Simulation summary

Ru5TaSi4 (space group P4/mmm, No. 123); SOGGA; formation energy per atom: -0.72 eV atom⁻¹
CaHfN2 (space group Imma), C2/m order; DFT (r2SCAN); formation energy per atom: -1.71 eV atom⁻¹